Calculated properties

Ti$_3$VO$_8$ (space group Cmmm), +2.4% equibiaxial strain in (100)
functional: GGA-PBEsol
net magnetization: 0.08 μ_B/atom